Computed values

orthorhombic Sc2GaGe in Amm2, No. 38 was studied in r2SCAN, where its E_form equals -0.83 eV atom⁻¹.

Within r2SCANh, orthorhombic Fe3Al2Si4 in Cmcm, No. 63 is found to have a D_calc of 5.13 g/cm3 and an energy above the convex hull of competing phases of 53 meV atom⁻¹.

tetragonal Sr2PoTe in P4/nmm, No. 129 was studied in an estimate of Ce³⁺'s light (r2SCAN+U ΔSCF and a learned potential's force constants, scaled to measurement), where its estimated photon energy of 5d → 4f emission from trivalent cerium equals 2.65 eV.

Within r2SCAN, the (4-3-11) surface of La3Au4 in R-3 is found to have a specific surface energy of 0.88 J/m^2.

a (010)-oriented orthorhombic CuMgVO4 surface in Cmcm, No. 63 was studied in r2SCAN, where its valence band maximum below the vacuum level equals 5.86 eV.

Within r2SCAN+rVV10, the (110) surface of Ru2FeSn in Fm-3m is found to have a specific surface energy of 2.35 J/m^2.

Within r2SCAN, rhombohedral Fe3Co2Ga3 in R3m, No. 160 is found to have a volume per atom of 12.1 Å³ per atom.

a (10-2)-oriented monoclinic Cu2VO5 surface in P21/c, No. 14 was studied in r2SCAN+U+rVV10, where its specific surface energy equals 0.59 J/m^2.